Calculated properties

Compound; Method; Remark; Mean adatom binding energy in the first ML, gas-phase atom reference (positive = bound) [eV]; Energy per atom to bury the first monolayer beneath the top substrate layer [eV]
pseudomorphic Co on Au(110); r²SCAN+rVV10; "this method missed its lab check on wetting; includes a change of the substrate itself; a form with a torn or sheared substrate is lower"; 4.16; -0.10